| Crystal | System | Method | Remark | Result |
|---|---|---|---|---|
| pristine Ru(0001) | tetrakis(ethylmethylamido)hafnium adsorbed on a full inhibitor layer of 3-hexyne (bound by hexyne → C6H9* + ½ H2; 3.2 per nm²), less one molecule per cell,, cell footprint 1.57 nm² | optB88-vdW//r²SCAN+rVV10 | not checked against measurements | molecular adsorption energy (negative if bound) -0.93 eV |
| amorphous InGaZnO4 | O atom (bonded to 3 In and 1 Zn; 3.82 Å from the defect) at interstitial H (charge -1; as H on metal; nearest metals Zn at 1.6 Å, Zn at 1.8 Å, Ga at 2.6 Å, Zn at 2.7 Å and In at 3.2 Å) | r2SCAN | such values missed their lab check; a learned potential made the glass; usually not the lowest form at this charge; the sign means little, as η is near 1 | quadrupole coupling C_Q of ¹⁷O 2.22 MHz; field-gradient asymmetry η 0.90 |
| polar orthorhombic (Pca21) ZrO2 with Se on 1.56% of the anion sites | fully relaxed (zero stress), Zr32O63Se supercell, single ferroelectric domain, Voigt axes 1 ∥ long lattice vector and 3 ∥ P counted from fluorite | HSE06 | not checked against measurements | elastic constant C11 336 GPa; elastic constant C22 380 GPa; elastic constant C33 372 GPa; elastic constant C23 124 GPa; elastic constant C13 92 GPa; elastic constant C12 131 GPa |
| pristine Cu(111) | reaction C4H10O3P* + H2O → BuPO3H2 + OH* at a full inhibitor layer of butylphosphonic acid (bound by BuPO3H2 → PC4H10O3* + ½ H2; 5.4 per nm²), cell footprint 1.48 nm², gas pressure set to 10 Pa | transition-state theory on r²SCAN+rVV10 | this method missed its lab check on layers' densities and losses; other bonds change too | log10 of the reverse rate constant in s⁻¹ (250 °C) 8.6; Arrhenius activation energy of desorption of the gaseous product (250 °C) 1.57 eV; log10 of the prefactor of desorption of the gaseous product in s⁻¹ (250 °C) 20.9; log10 of the rate constant of desorption of the gaseous product in s⁻¹ (250 °C) 5.8; log10 of the reaction probability per collision (250 °C) -11.9 |
| a-In–Ga–Zn–O with cation ratio In:Ga:Zn = 1:3:2 | In atom (bonded to 5 O and 1 H; to 5 O without the defect; 1.98 Å from the defect) at an O vacancy holding one H (charge -1; as H on metal; the missing O was bonded to 2 In, 1 Ga and 1 Zn; nearest metals In at 2.0 Å, In at 2.2 Å, Ga at 2.2 Å, Zn at 2.3 Å and Ga at 3.5 Å) | LAK on r²SCAN geometries | such values missed their lab check, which had only other elements; a learned potential made the glass; metals trap two of the electrons, and in HSE06 such forms are almost never as stable as charge +1 | quadrupole coupling C_Q of ¹¹⁵In 114 MHz |
| (2×1)-reconstructed Si(100) surface with each dimer atom capped by a single Cl | etch step (*Si)2(*SiCl)Si• + ClF3(g) → (*Si)2(*SiCl)SiF + ClF2(g) (the dangling bond taking F from ClF3), computational cell spanning 1.18 nm² in the surface plane | rev-vdW-DF2//r²SCAN+rVV10 | not checked against measurements; other bonds change too | reaction energy (from the separated reactants to the adsorbed products, before desorption) -5.69 eV |
| S-doped InP (F-43m, 3.1×10²⁰ cm⁻³, 1.56% of P sites substituted) | ordered neutral dopants, r2SCAN+rVV10 lattice parameters of the pristine host, spin-orbit coupling neglected | TASK on r²SCAN geometries | not checked against measurements | band velocity relative to the undoped band's (corrected for the array's band folding, at the Fermi surface) 1.04; spectral weight kept by the unfolded band (at the Fermi surface) 95 %; share of the band on S (at the Fermi surface) 2.6 %; share of the band on the replaced atom before doping (at the Fermi surface) 0.7 % |
| the reaction CH3C* → CH2C* + H* on Si-terminated Mo3Si(110) | - | harmonic transition-state theory on rev-vdW-DF2 | this method missed its lab check on barriers | log10 of the forward rate constant in s⁻¹ (200 °C) 7.5; log10 of the forward rate constant in s⁻¹ (300 °C) 8.3; log10 of the forward rate constant in s⁻¹ (400 °C) 8.9; log10 of the backward rate constant in s⁻¹ (300 °C, per site at unit coverages) 10.7 |